Simulation summary

At the rev-vdW-DF2 level, Al(N(CH3)2)3 adsorbed on Al-terminated θ-CuAl2(001) precovered with 21.9 Cu per nm² (A = 1.83 nm²) (remark: the surface itself rearranges; the layer has a lower arrangement that the search missed; the layer is metastable) shows a net Bader charge on the adsorbate of 0.12 e, a work function change on adsorption of -0.79 eV and a highest harmonic wavenumber of the adsorbate of 3086 cm-1.

At the rev-vdW-DF2 level, NO adsorbed on an Ir(111) slab already carrying 2.5 Me-amd per nm² (1.61 nm² cell, Me-amd: N,N'-dimethylacetamidinate) shows a net Bader charge on the adsorbate of -0.68 e, a work function change on adsorption of 0.11 eV and a highest harmonic wavenumber of the adsorbate of 1335 cm-1.

At the rev-vdW-DF2 level, Al(C2H5)3 adsorbed on the Rh-precovered (15.8 nm⁻²), Al/Rh-terminated (110) surface of RhAl (A = 1.01 nm²) (remark: an adsorbed state may be short-lived; it may split as it lands) shows a net Bader charge on the adsorbate of 0.90 e, a work function change on adsorption of -0.94 eV and a highest harmonic wavenumber of the adsorbate of 2994 cm-1.

According to rev-vdW-DF2, SiH3N(CH3)2 adsorbed on Ni-terminated δ-Ni2Si(100) (axes b < a < c) precovered with 22.9 Ni per nm² (A = 1.05 nm²) (remark: a pose with a barely broken bond is lower; an adsorbed state may be short-lived; it may split as it lands) has a net Bader charge on the adsorbate of 0.12 e, a work function change on adsorption of -0.23 eV and a highest harmonic wavenumber of the adsorbate of 3033 cm-1.

According to rev-vdW-DF2, OH adsorbed on Rh(111) precovered with 3.0 PF3 per nm² (1.01 nm² cell) has a net Bader charge on the adsorbate of -0.44 e, a work function change on adsorption of -0.28 eV and a highest harmonic wavenumber of the adsorbate of 3619 cm-1.

At the rev-vdW-DF2 level, MoCp2Cl2 adsorbed on Mo(110) precovered with 9.1 NH per nm² (A = 1.75 nm²) (remark: the layer rearranges into a higher form than its reference, and a lower one may exist; an adsorbed state may be short-lived; the layer has a lower arrangement that the search missed) shows a net Bader charge on the adsorbate of -1.00 e, a work function change on adsorption of 0.19 eV and a highest harmonic wavenumber of the adsorbate of 3155 cm-1.

According to rev-vdW-DF2, SiH3SiH2 adsorbed on the silicon-terminated (112) face of tetragonal MoSi2 already covered with 5.6 iodine atoms per square nanometer (A = 1.24 nm²) (remark: the surface itself rearranges; the layer rearranges into a higher form than its reference, and a lower one may exist; the search may have missed a lower arrangement of the layer) has a net Bader charge on the adsorbate of 0.02 e, a work function change on adsorption of -0.33 eV and a highest harmonic wavenumber of the adsorbate of 2171 cm-1.

According to r2SCAN+rVV10, acetic acid adsorbed on β-Si3N4(0001) with 6.0 Si-H and 6.0 NH per nm² (0.67 intact molecules per nm²) has a net Bader charge on the adsorbate of -0.02 e and a vacuum level shift on adsorption of -0.31 eV.

According to rev-vdW-DF2, the Al(C2H5) adsorbate on the Al/Ru-terminated RuAl(110) facet has a net Bader charge on the adsorbate of 1.05 e, a work function change on adsorption (one adsorbate per 1.01 nm²) of -0.28 eV and a highest harmonic wavenumber of the adsorbate of 2989 cm-1.

According to rev-vdW-DF2, the SiH3SiH2 adsorbate on the CoSi(100) slab with mixed Co–Si termination and a pre-existing adlayer of 3.4 CH2CHCH2 units per nm² (A = 1.17 nm²) (remark: the layer rearranges into a higher form than its reference, and a lower one may exist) has a net Bader charge on the adsorbate of -0.03 e, a work function change on adsorption of 0.35 eV and a highest harmonic wavenumber of the adsorbate of 2125 cm-1.

According to rev-vdW-DF2, SiH3CH3/PtSi(011) (b < a < c setting, Si-terminated) with 6.3 Cl/nm² preadsorbed (A = 1.58 nm²) (remark: the surface itself rearranges) has a net Bader charge on the adsorbate of 0.00 e, a work function change on adsorption of -0.06 eV and a highest harmonic wavenumber of the adsorbate of 3026 cm-1.

At the rev-vdW-DF2 level, SiH(CH3)3 adsorbed on Ru(0001) precovered with 5.9 Cl per nm² (1.02 nm² cell) shows a net Bader charge on the adsorbate of 0.15 e, a work function change on adsorption of -0.72 eV and a highest harmonic wavenumber of the adsorbate of 3052 cm-1.